Simulation summary

[r²SCAN+rVV10] zirconium germanate (ZrGeO4) in I4_1/a: total magnetic moment per atom = 0.00 Bohr magnetons per atom
[r2SCAN] EuNiIr in Imma: total magnetic moment per atom = 2.11 Bohr magnetons per atom
[r²SCANh] Cd5(BO3)3F in Cm: total magnetic moment per atom = 0.00 Bohr magnetons per atom
[PBE] ScNiP in P-62m: total magnetic moment per atom = 0.00 Bohr magnetons per atom